- TiCu2 (space group Cmcm), (100) surface, 3.9 Å film: DFT (r2SCAN) density of electronic states g(E) within roughly 0.4 eV on either side of the Fermi level 1.037 states/eV per atom
- trigonal CNb2 (space group P-3m1): vdW-DF2 density of electronic states g(E) within roughly 0.4 eV on either side of the Fermi level 0.526 states/eV per atom